{"compound": "ordered Ga0.5Al0.5As0.5P0.5", "space_group": "#6", "system": "[010] axis strained uniaxially by -4.5%", "method": "HSE06@PBE", "theoretical band gap [eV]": 1.40}
{"compound": "ordered Ba0.5Sr0.5Hf0.5Ti0.5O3", "space_group": "#216", "method": "PBE", "theoretical band gap [eV]": 2.41}
{"compound": "arsenic", "space_group": "#221", "method": "LDA", "remark": "doubtful: it includes the strain energy of another functional's geometry", "energy relative to the Cmce structure [meV/atom]": 18.56}
{"compound": "chromium diselenide", "space_group": "#194", "system": "(0001) biaxial strain, ε = +2%", "method": "rev-vdW-DF2", "lattice constant a [Å]": 3.259, "lattice constant c [Å]": 12.61, "density [g/cm³]": 6.010, "mean distance to the nearest neighbour [Å]": 2.441, "shortest distance from Cr to its first shell of neighbours [Å]": 2.441, "longest distance from Cr to its first shell of neighbours [Å]": 2.441}
{"compound": "titanium zirconium tantalum silicide (TiZr2TaSi4)", "space_group": "#25", "method": "PBE", "formation energy [eV/atom]": -0.45}
{"compound": "cadmium lead selenide (Cd3PbSe4)", "space_group": "#221", "method": "PET-OMat-S (machine-learned potential)", "shear modulus (Hill average) [GPa]": 26.63, "Young's modulus (Hill average) [GPa]": 68.50, "elastic constant C11 [GPa]": 102.0, "elastic constant C12 [GPa]": 29.17, "elastic constant C44 [GPa]": 21.55}
{"compound": "ordered AlP0.5Sb0.5", "space_group": "#156", "system": "under uniaxial strain of -1.5% in the [11-20] direction, other dimensions fixed", "method": "GW (G₀W₀@PBE)", "theoretical smallest direct gap [eV]": 1.046}
{"compound": "indium gallium phosphide (In2GaP3)", "space_group": "#8", "method": "MACE-MPA-0 (machine-learned potential)", "remark": "without LO-TO splitting", "highest zone-center phonon [cm-1]": 342}